Calculated properties

Calculations on orthorhombic LaCeSi2 (#26) with r²SCAN yield a net magnetization of 0.49 μ_B/atom.
Calculations on hexagonal KZnAs (#194) with r2SCAN+rVV10 yield a net magnetization of 0.00 μ_B/atom.
Calculations on cubic Rb2SiF6 (rubidium hexafluorosilicate) (#225) with r²SCAN yield a net magnetization of 0.00 μ_B/atom.
With r2SCAN+rVV10, we obtain for K2ZrF6 (C2/c) a net magnetization of 0.00 μ_B/atom.
With r²SCAN, we obtain for orthorhombic Nb3GeN (#63) a net magnetization of 0.00 μ_B/atom.
With r²SCAN, we obtain for tetragonal PtCd (#123) a net magnetization of 0.00 μ_B/atom.
Calculations on cubic Cs3CoF6 (#225) with r²SCAN yield a net magnetization of 0.00 μ_B/atom.
Calculations on orthorhombic platinum silicide (#62) with r²SCAN yield a net magnetization of 0.00 μ_B/atom.
Calculations on marcasite-type OsP2 (Pnnm) with r²SCAN yield a net magnetization of 0.00 μ_B/atom.
With r²SCAN, we obtain for L10 TiGa a net magnetization of 0.00 μ_B/atom.
With r2SCAN+rVV10, we obtain for orthorhombic CsCu2TaSe4 (#40) a net magnetization of 0.00 μ_B/atom.
Calculations on D019 MoRh3 (#194) with r²SCAN yield a net magnetization of 0.00 μ_B/atom.
Calculations on tetragonal SrZnAl3 (#107) with r²SCAN yield a net magnetization of 0.00 μ_B/atom.
With r²SCAN, we obtain for cubic Sr2YBiO6 (#225) a net magnetization of 0.00 μ_B/atom.
With r²SCAN, we obtain for hexagonal LiBaSb (#194) a net magnetization of 0.00 μ_B/atom.
Calculations on Ni2ZrAl (Fm-3m) with r²SCAN yield a net magnetization of 0.00 μ_B/atom.